Simulation summary

| compound | space group | case | method | result |
|---|---|---|---|---|
| GaAl5PAs5 | P3m1 | (0001) in-plane biaxial strain of -2.25% | PBE | cell volume per atom 18.0 Å³/atom |
| Ba2ZrPbO6 | P4/mmm | (001) in-plane biaxial strain of -1.2% | AM05 | effective mass of electrons 0.19 m_0 |
| Hg3Zn3S5Se | P3m1 | (0001) plane strained biaxially by +2%, remaining dimensions unchanged | PBEsol | strain energy per atom 7.177 meV per atom; average of the two in-plane principal stresses (tension taken as positive) 2.472 GPa |
| As2Te3 | - | sheet, +2.4% biaxial strain in its plane | PET-OMAD-S (machine-learned potential) | strain energy per atom 4.994 meV per atom; mean in-plane stress (σxx + σyy)/2 (negative in compression) 0.802 N/m |
| KRbInNaCl6 | F-43m | - | PBEsol | cell volume per atom 27.9 Å³/atom |
| NaAg2Br2I | P3m1 | - | SevenNet-0 (machine-learned potential) | formation energy from the elements -0.77 eV atom⁻¹ |
| TaNbC2 | C2/m | - | MACE-MPA-0 (machine-learned potential) | cell volume per atom 11.3 Å³/atom |
| Ba2LaTaO6 | R-3 | +2% biaxial strain in the (0001) plane | PBEsol | strain energy per atom 8.845 meV per atom; average of the two in-plane principal stresses (tension taken as positive) 4.548 GPa |
| NbW3S2Se6 | P3m1 | (0001) plane strained biaxially by +3.6%, remaining dimensions unchanged | rev-vdW-DF2 | average DOS within approximately ±0.4 eV of the Fermi level 0.234 states/eV per atom; strain energy per atom 34.28 meV per atom; average of the two in-plane principal stresses (tension taken as positive) 7.246 GPa |
| Ge2BiSbTe5 | Cm | - | PET-MAD-S 1.6 (machine-learned potential) | cell volume per atom 32.8 Å³/atom |
| In2Ga2As3Bi | P3m1 | - | PBE | cell volume per atom 28.9 Å³/atom |
| InGa3N4 | P3m1 | - | PBE | effective mass of electrons 0.10 m_0 |